Simulation summary

Calculations on the trigonal LaAuAs (11-20) surface (P3m1) (6.6 Å slab) with PET-OMAD-S (machine-learned potential) yield a surface energy γ of 0.80 J/m2.
Calculations on a neutral vacant molybdenum site (VMo) (next to 8 W) in tetragonal W2Mo5 (I4/mmm) (in the molybdenum-rich limit, using a cell of 35 atoms) with HSE06 hybrid DFT (remark: doubtful: it includes the strain energy of another functional's geometry) yield an E_f of 4.19 eV.
With HSE06 hybrid DFT, we obtain for the monoclinic MgSnSi2O6 (001) surface (C2/c) (10.3 Å slab) a calculated electronic band gap of 3.96 eV.
Calculations on orthorhombic Ru2CuAl3 (Cmmm) with MACE-MPA-0 (machine-learned potential) (remark: without LO-TO splitting) yield a highest Γ-point phonon frequency of 374 cm-1.
Calculations on the monoclinic Y6Bi3TeSe2 (010) surface (C2/m) (19.2 Å slab) with r2SCAN meta-GGA yield a work function φ of 3.15 eV.
Calculations on rhombohedral TiNb3Co7Cu (R3m) with optPBE-vdW yield a N(E) within ~0.4 eV of EF of 1.404 states/eV per atom.
Calculations on a bismuth atom occupying a tin lattice site (BiSn) in orthorhombic strontium orthostannate (Cmce) (1-in-4 replacement) with AM05 yield a net spin magnetisation per cell of 1 Bohr magnetons and a maximum local spin moment of 0.162 Bohr magnetons.
Calculations on a tin atom occupying an antimony lattice site (SnSb) (site 2 of 2) in orthorhombic Sc4AsSb3 (Cmmm) (1-in-12 replacement) with PET-OMat-S (machine-learned potential) yield an energy of substitution of 1.11 eV.
With GGA-PBEsol, we obtain for the orthorhombic Mo3CoNi2Si3 (010) surface (Imm2) (4.0 Å slab) a work function φ of 4.76 eV.
Calculations on As substituting for Ge in Sr3GeO (Imma) (1 in 8) with r2SCAN+D3(BJ) (remark: doubtful) yield a net spin magnetisation per cell of 0.500 Bohr magnetons and a maximum local spin moment of 0.015 Bohr magnetons.
With PET-OMAD-S (machine-learned potential), we obtain for a zinc atom occupying an aluminum lattice site (ZnAl) (site 1 of 4) in trigonal SrLa3Al8 (P3m1) (1-in-24 replacement) an energy of substitution of 0.00 eV.
With DFT-LDA, we obtain for the (110) surface of Al2GeS (I-42d) (5.9 Å film) a work function φ of 5.02 eV.
With r2SCAN meta-GGA, we obtain for hexagonal LaY2In6 (P6/mmm) a lattice parameter along the a axis of 8.556 Å and a lattice parameter c of 3.723 Å.
With SevenNet-0+D3(BJ) (machine-learned potential), we obtain for an isolated sheet of monoclinic SnGeS2Se2 (Cm) (2-layer-thick film) a cleavage energy of 0.29 J/m2.
Calculations on an aluminum atom occupying a gallium lattice site (AlGa) (4-fold site) in orthorhombic ScIr2Ga7 (Fmmm) (1-in-21 replacement) with GGA-PBEsol yield a N(E) within ~0.4 eV of EF of 0.422 states/eV per atom.
Calculations on the triclinic Ni2SeTe2 (001) surface (P-1) (9.9 Å slab) with DFT-LDA yield a work function φ of 4.80 eV.
With r2SCAN meta-GGA, we obtain for orthorhombic TaWSe4 (Pmma) a N(E) within ~0.4 eV of EF of 0.426 states/eV per atom.
With BEEF-vdW, we obtain for a tin atom occupying an arsenic lattice site (SnAs) in tetragonal Pt5GaAs (P4/mmm) (1-in-4 replacement) (remark: doubtful: it includes the strain energy of another functional's geometry) an energy of substitution of 0.01 eV.
Calculations on rhombohedral LaYP2 (R-3m) with r2SCAN meta-GGA yield a lattice parameter along the a axis of 4.156 Å, a lattice parameter c of 20.36 Å, a mass density of 4.739 g/cm^3, a mean NN distance of 2.913 Å and a minimum distance between any two atoms of 2.886 Å.
Calculations on the orthorhombic CsAlSe2 (110) surface (Ama2) (8.3 Å slab) with r2SCAN meta-GGA yield a CBM depth below vacuum of 2.42 eV.
With DFT-LDA, we obtain for tetragonal ScNiC2 (P4/nmm) a N(E) within ~0.2 eV of EF of 0.427 states/eV per atom.
With r2SCAN+rVV10, we obtain for an isolated sheet of PtPdTe3S (remark: doubtful) a work function φ of 4.38 eV.
Calculations on an indium atom occupying a zirconium lattice site (In_Zr) in cubic zirconium vanadate (Pa-3) (1-in-4 replacement) with GGA-PBEsol yield a net spin magnetisation per cell of 1 Bohr magnetons and a maximum local spin moment of 0.054 Bohr magnetons.
With PET-MAD-S 1.6 (machine-learned potential), we obtain for a neutral vacant niobium site (VNb) (site 1 of 3) in orthorhombic Nb5Ir7 (Pmm2) (in the iridium-rich limit, using a cell of 24 atoms) an E_f of 1.26 eV.